{"compound": "aqueous-phase silicon–oxygen bond scission by HF with H₃O⁺ participation in silicon oxynitride modeled as the Si(OSiH₃)₂(NH₂)-OSiH₃ cluster", "system": "microsolvated by 3 additional H2O, c(preassociated etchant) = 1 mol/L, associative path", "method": "PBE0-D3(BJ)/SMD//B3LYP-D4", "remark": "this method missed its lab check; in ωB97M-V/SMD it lies below a neighboring minimum, so is no barrier from that side", "G_rel of the 3rd TS (H transfer, T = 25 °C, zero at separated reactants) [kJ/mol]": -12.5}
{"compound": "gas-phase dissociative electron attachment e⁻ + La(tBu)Cl2 → LaCl2⁻ + tBu", "method": "PBE0-D3(BJ)//ωB97X-D3(BJ)", "remark": "not checked against measurements", "thermochemical threshold at 0 K [eV]": 1.27}
{"compound": "single Bi atom on free-standing graphene with a C monovacancy", "system": "transition state for permeation through the layer", "method": "r2SCAN+rVV10", "distance of the atom from the monolayer mid-plane [Å]": 0.30, "atoms-in-molecules (AIM) charge on Bi [e]": 1.22, "shortest Bi-C distance [Å]": 1.96, "deformation energy, E_def, of the 2D sheet [eV]": 4.80}
{"compound": "Al atom adsorbed on Al/Cu-terminated CuAl(001) (C2/m phase)", "system": "lowest-energy termination of the ideal cut, indices refer to the β = 125° cell", "method": "r²SCAN", "remark": "not checked against measurements", "harmonic TST attempt frequency for the hop across [01̄0] [THz]": 10, "TS imaginary frequency, magnitude, across [01̄0] [THz]": 1.6}
{"compound": "Mo (molybdenum)", "space_group": "Im3̄m", "system": "manganese impurity atom on the (110) facet, (5 4 1̄) vicinal without reconstruction, Mn adatoms on 11.5 Å wide terraces separated by steps running along [11̄1], Mn–Mn spacing 8.1 Å parallel to the steps", "method": "RPBE on rescaled PBEsol geometries", "Mn magnetic moment [μB]": 3.6}
{"compound": "a 3-atom Mo cluster on α-cristobalite SiO2(101) with 4.9 Si-H per nm²", "system": "lowest flat-lying form", "method": "r2SCAN+rVV10", "minimum intra-cluster Mo-Mo bond length [Å]": 2.12, "shortest distance to a surface H atom [Å]": 2.14, "Bader net charge on the supported cluster (positive = electron-deficient) [e]": 0.19, "total Hirshfeld spin moment of the cluster [μB]": 1.9, "cluster/support interaction energy with the isolated cluster kept at its adsorbed geometry (positive for attraction) [eV]": 0.92}
{"compound": "one extra Ca atom in amorphous SiC:H containing 42% H", "system": "charge: 0, configurational average over supercells", "method": "r²SCAN", "remark": "the glass is a bond-switching model", "net spin moment at the initial site of the migration path [μB]": 0, "dNN(Ca) in the initial state of migration [Å]": 2.25, "E_strain of the glass (initial state of migration) [eV]": 3.82}
{"compound": "the reaction HCHO* → HCO* + H* on Si-terminated C54-TiSi2(111)", "method": "optB88-vdW//rev-vdW-DF2", "remark": "the same calculation in rev-vdW-DF2 missed its lab check", "activation barrier relative to the adsorbed reactant [eV]": 0.99, "transition-state energy referenced to the vapor-phase reactant [eV]": -0.54}